Calculated properties

- a-In–Ga–Zn–O with cation ratio In:Ga:Zn = 1:1:2, O atom (bonded to 1 In, 1 Ga and 2 Zn; to 1 In, 1 Ga and 1 Zn without the defect; 2.63 Å from the defect) at interstitial H (charge -1; as H on metal; nearest metals Zn at 1.6 Å, Zn at 1.9 Å, Ga at 2.5 Å, Zn at 2.6 Å and Ga at 3.0 Å): LAK on r2SCAN geometries (remark: such values missed their lab check; a learned potential made the glass; usually not the lowest form at this charge) ¹⁷O quadrupole coupling C_Q (eQV_zz/h) 4.18 MHz
- amorphous In-Ga oxide (In:Ga = 1:2), O atom (bonded to 1 In and 2 Ga at 1.83 to 2.09 Å) (the lower in coupling of 2 such), defect-free, quenched sample 5: r2SCAN with semicore states (remark: such values missed their lab check; a learned potential made the glass; the sign means little, as η is near 1) ¹⁷O quadrupole coupling C_Q (eQV_zz/h) -4.87 MHz
- amorphous GaZnO_x (Ga/Zn = 2/1), O atom (bonded to 2 Ga and 2 Zn at 1.84 to 2.47 Å), defect-free, melt-quenched sample 5: LAK on r2SCAN geometries (remark: such values missed their lab check; a learned potential made the glass) ¹⁷O quadrupole coupling C_Q (eQV_zz/h) 2.97 MHz
- a-In–Ga–Zn–O with cation ratio In:Ga:Zn = 2:3:1, O atom (bonded to 1 Ga and 2 Zn; 2.96 Å from the defect) at an O vacancy (charge 0; the missing O was bonded to 2 In and 1 Ga; nearest metals Ga at 1.5 Å, In at 1.7 Å, In at 2.5 Å, Ga at 2.8 Å and Zn at 3.1 Å): HSE06 on r2SCAN geometries (remark: such values missed their lab check; a learned potential made the glass) ¹⁷O quadrupole coupling C_Q (eQV_zz/h) 5.88 MHz
- amorphous In-Ga-Zn oxide (In:Ga:Zn = 1:2:1), O atom (bonded to 1 In, 1 Ga and 2 Zn; to 1 In, 1 Ga and 1 Zn without the defect; 2.88 Å from the defect) at an O vacancy with one H 3.3 Å away (charge -1; as H on metal; the missing O was bonded to 2 Ga and 1 Zn; the metals nearest to the vacant site are In at 1.5 Å, Ga at 1.8 Å, Zn at 2.1 Å, In at 3.2 Å and Ga at 3.3 Å): HSE06 on r2SCAN geometries (remark: such values missed their lab check; a learned potential made the glass; metals trap two of the electrons, and in HSE06 such forms are almost never as stable as charge +1) ¹⁷O quadrupole coupling C_Q (eQV_zz/h) -2.62 MHz
- amorphous In-Zn oxide (In:Zn = 5:1), O atom (bonded to 3 In and 1 Zn; 3.74 Å from the defect) at interstitial H (charge -1; as H on metal; nearest metals In at 1.9 Å, In at 1.9 Å, In at 3.1 Å, In at 3.3 Å and Zn at 3.4 Å): HSE06 on r2SCAN geometries (remark: such values missed their lab check; a learned potential made the glass; usually not the lowest form at this charge) ¹⁷O quadrupole coupling C_Q (eQV_zz/h) 3.19 MHz
- amorphous InGaO_x (In/Ga = 1/1), O atom (bonded to 2 In and 2 Ga; 2.78 Å from the defect) at interstitial H (charge -1; as H on metal; nearest metals Ga at 1.7 Å, In at 1.9 Å, Ga at 2.9 Å, Ga at 3.0 Å and In at 3.5 Å): LAK on r2SCAN geometries (remark: such values missed their lab check; a learned potential made the glass; usually not the lowest form at this charge) ¹⁷O quadrupole coupling C_Q (eQV_zz/h) -2.49 MHz
- a-In–Ga–Zn–O with cation ratio In:Ga:Zn = 10:1:1, O atom (bonded to 3 In; 2.74 Å from the defect) at an O vacancy (charge +2; the missing O was bonded to 4 In; nearest metals In at 2.1 Å, In at 2.4 Å, In at 2.4 Å, In at 2.7 Å and In at 3.6 Å): r²SCAN (remark: such values missed their lab check; a learned potential made the glass) ¹⁷O quadrupole coupling C_Q (eQV_zz/h) 4.06 MHz, electric-field-gradient (EFG) asymmetry η 0.55
- a-In–Ga–Zn–O with cation ratio In:Ga:Zn = 1:3:6, O atom (bonded to 1 Ga and 2 Zn; 2.62 Å from the defect) at an O vacancy holding two H (charge +2; as one H on metal and a hydroxyl; the missing O was bonded to 1 Ga and 3 Zn; nearest metals Ga at 1.6 Å, Zn at 2.1 Å, Zn at 2.1 Å, Zn at 2.6 Å and In at 3.4 Å): HSE06 on r2SCAN geometries (remark: such values missed their lab check; a learned potential made the glass) ¹⁷O quadrupole coupling C_Q (eQV_zz/h) -5.00 MHz
- a-In–Ga–Zn–O with cation ratio In:Ga:Zn = 4:1:1, O atom (bonded to 3 In; to 4 In without the defect; 2.93 Å from the defect) at an O vacancy with one H 3.2 Å away (charge -1; as H on metal; the missing O was bonded to 2 In, 1 Ga and 1 Zn; the metals nearest to the vacant site are Ga at 1.5 Å, In at 1.9 Å, In at 2.1 Å, Ga at 3.7 Å and In at 3.8 Å): LAK on r2SCAN geometries (remark: such values missed their lab check; a learned potential made the glass; it may ionize in a larger cell; metals trap two of the electrons, and in HSE06 such forms are almost never as stable as charge +1; includes a lasting rearrangement of the glass) ¹⁷O quadrupole coupling C_Q (eQV_zz/h) 2.50 MHz
- amorphous InZnO_x (In/Zn = 2/1), O atom (bonded to 2 In and 2 Zn; 2.96 Å from the defect) at interstitial H (charge -1; as a hydroxyl; nearest metals Zn at 2.4 Å, Zn at 2.6 Å, In at 2.7 Å, In at 2.8 Å and In at 2.8 Å): r²SCAN (remark: such values missed their lab check; a learned potential made the glass; it may ionize in a larger cell; metals trap two of the electrons, and in HSE06 such forms are almost never as stable as charge +1; the sign means little, as η is near 1) ¹⁷O quadrupole coupling C_Q (eQV_zz/h) -2.00 MHz, electric-field-gradient (EFG) asymmetry η 0.91
- a-In–Ga–Zn–O with cation ratio In:Ga:Zn = 3:2:1, O atom (bonded to 1 In, 1 Ga and 1 Zn at 1.83 to 2.25 Å), defect-free, melt-quenched sample 4: LAK on r2SCAN geometries (remark: such values missed their lab check; a learned potential made the glass) ¹⁷O quadrupole coupling C_Q (eQV_zz/h) 4.85 MHz
- a-In–Ga–Zn–O with cation ratio In:Ga:Zn = 2:1:1, O atom (bonded to 2 In and 1 Zn; 3.95 Å from the defect) at an O vacancy with one H 3.7 Å away (charge -1; as H on metal; the missing O was bonded to 1 In, 1 Ga and 1 Zn; the metals nearest to the vacant site are In at 2.2 Å, In at 2.6 Å, Ga at 3.3 Å, Zn at 3.6 Å and Ga at 3.8 Å): r²SCAN (remark: such values missed their lab check; a learned potential made the glass; it may ionize in a larger cell; metals trap two of the electrons, and in HSE06 such forms are almost never as stable as charge +1; includes a lasting rearrangement of the glass) ¹⁷O quadrupole coupling C_Q (eQV_zz/h) 4.95 MHz, electric-field-gradient (EFG) asymmetry η 0.38
- a-In–Ga–Zn–O with cation ratio In:Ga:Zn = 2:1:2, O atom (bonded to 2 In and 1 Ga; 3.36 Å from the defect) at an O vacancy (charge 0; the missing O was bonded to 2 Ga and 1 Zn; nearest metals Ga at 1.3 Å, Zn at 1.9 Å, Ga at 2.7 Å, Zn at 2.8 Å and In at 3.4 Å): r²SCAN (remark: such values missed their lab check; a learned potential made the glass; includes a lasting rearrangement of the glass) ¹⁷O quadrupole coupling C_Q (eQV_zz/h) 6.76 MHz, electric-field-gradient (EFG) asymmetry η 0.17
- amorphous InGaO_x (In/Ga = 3/1), O atom (bonded to 2 In and 1 Ga at 1.81 to 2.13 Å), defect-free, melt-quenched sample 7: r2SCAN with semicore states (remark: such values missed their lab check; a learned potential made the glass) ¹⁷O quadrupole coupling C_Q (eQV_zz/h) 4.96 MHz
- amorphous Ga-Zn oxide (Ga:Zn = 1:1), O atom (bonded to 1 Ga and 2 Zn at 1.84 to 2.01 Å), defect-free, quenched sample 6: r2SCAN with semicore states (remark: such values missed their lab check; a learned potential made the glass) ¹⁷O quadrupole coupling C_Q (eQV_zz/h) 2.51 MHz
- a-In–Ga–Zn–O with cation ratio In:Ga:Zn = 3:1:1, O atom (bonded to 4 In; to 3 In without the defect; 2.70 Å from the defect) at interstitial H (charge -1; as H on metal; nearest metals In at 1.8 Å, In at 2.2 Å, In at 2.8 Å, Ga at 3.6 Å and In at 3.6 Å): LAK on r2SCAN geometries (remark: such values missed their lab check; a learned potential made the glass; the structure isn't a minimum in HSE06; usually not the lowest form at this charge; includes a lasting rearrangement of the glass) ¹⁷O quadrupole coupling C_Q (eQV_zz/h) 5.67 MHz
- amorphous GaZnO_x (Ga/Zn = 5/1), O atom (bonded to 3 Ga; 2.90 Å from the defect) at an O vacancy holding one H (charge +1; as H on metal; the missing O was bonded to 3 Ga; nearest metals Ga at 1.8 Å, Ga at 2.3 Å, Ga at 3.1 Å, Zn at 3.1 Å and Ga at 3.5 Å): r²SCAN (remark: such values missed their lab check; a learned potential made the glass) ¹⁷O quadrupole coupling C_Q (eQV_zz/h) 5.73 MHz, electric-field-gradient (EFG) asymmetry η 0.19
- amorphous InGaO_x (In/Ga = 2/1), O atom (bonded to 3 In; 2.90 Å from the defect) at an O vacancy holding one H (charge +1; as H on metal; the missing O was bonded to 2 In and 1 Ga; nearest metals Ga at 1.9 Å, In at 2.3 Å, In at 2.6 Å, In at 3.2 Å and In at 3.4 Å): r²SCAN (remark: such values missed their lab check; a learned potential made the glass) ¹⁷O quadrupole coupling C_Q (eQV_zz/h) 4.19 MHz, electric-field-gradient (EFG) asymmetry η 0.24
- a-In–Ga–Zn–O with cation ratio In:Ga:Zn = 1:4:1, O atom (bonded to 3 Ga; 3.43 Å from the defect) at interstitial H (charge +1; as a hydroxyl; nearest metals Ga at 2.4 Å, Ga at 2.4 Å, Ga at 2.8 Å, Zn at 3.0 Å and Ga at 3.1 Å): r²SCAN (remark: such values missed their lab check; a learned potential made the glass) ¹⁷O quadrupole coupling C_Q (eQV_zz/h) 6.17 MHz, electric-field-gradient (EFG) asymmetry η 0.17
- amorphous In-Zn oxide (In:Zn = 1:2), O atom (bonded to 2 In and 2 Zn at 1.99 to 2.51 Å), defect-free, quenched sample 3: LAK on r2SCAN geometries (remark: such values missed their lab check; a learned potential made the glass) ¹⁷O quadrupole coupling C_Q (eQV_zz/h) 3.10 MHz
- amorphous InGaZnO4 (cooled at 270 K/ps), O atom (bonded to 1 In, 1 Ga and 1 Zn; 3.22 Å from the defect) at an O vacancy with one H 2.1 Å away (charge -1; as H on metal; the missing O was bonded to 1 Ga and 3 Zn; the metals nearest to the vacant site are Ga at 1.7 Å, Zn at 1.8 Å, Zn at 2.0 Å, Zn at 2.6 Å and Zn at 2.7 Å): HSE06 on r2SCAN geometries (remark: such values missed their lab check; a learned potential made the glass; it may ionize in a larger cell; metals trap two of the electrons, and in HSE06 such forms are almost never as stable as charge +1; includes a lasting rearrangement of the glass) ¹⁷O quadrupole coupling C_Q (eQV_zz/h) 4.40 MHz
- amorphous InZnO_x (In/Zn = 1/5), O atom (bonded to 4 Zn; 3.27 Å from the defect) at interstitial H (charge -1; as H on metal; nearest metals Zn at 1.7 Å, Zn at 1.8 Å, Zn at 2.2 Å, Zn at 2.7 Å and Zn at 2.7 Å): HSE06 on r2SCAN geometries (remark: such values missed their lab check; a learned potential made the glass; usually not the lowest form at this charge) ¹⁷O quadrupole coupling C_Q (eQV_zz/h) 2.67 MHz
- amorphous Ga2O3, O atom (bonded to 3 Ga; 3.84 Å from the defect) at interstitial H (charge +1; as a hydroxyl; nearest metals Ga at 2.4 Å, Ga at 2.4 Å, Ga at 2.8 Å, Ga at 3.0 Å and Ga at 3.3 Å): r²SCAN (remark: such values missed their lab check; a learned potential made the glass) ¹⁷O quadrupole coupling C_Q (eQV_zz/h) 5.58 MHz, electric-field-gradient (EFG) asymmetry η 0.22